DFT results

Calculations on polar orthorhombic (Pca21) ZrO2 with Be on 3.12% of the cation sites and compensating vacancies on 1.56% of the O sites ((001) film at -2% biaxial strain, one quasi-random Zr31BeO63 cell, single domain, axis 1 the long one and 3 along the polarization as counted from fluorite) with r2SCAN+rVV10 (remark: functionals disagree widely) yield a clamped-ion piezoelectric coefficient e33 of 0.67 C/m² and a relaxed-ion minus clamped-ion piezoelectric constant e33 of -2.62 C/m².
With r2SCAN+rVV10 on r2SCAN geometries, we obtain for one impact of a neutral 50 eV Ar atom on Si(100)-2×1 fully covered by Cl-Si-Si-Cl dimers (incident along the normal, on a line that passes 0.51 Å from Cl 1.9 Å above the top and 0.27 Å from Si at the top, slab at 0 K) (remark: not checked against measurements; one trajectory, not a mean) an energy of the relaxed post-impact slab and all outgoing species at rest, relative to the initial slab plus the isolated projectile of 6.34 eV.